At the DFT (r2SCAN) level, Cu2ZrTe2Se (C2/m, No. 12) shows an interband ε2 (3 eV) of 9.3 and an interband ε2 (5 eV) of 8.0.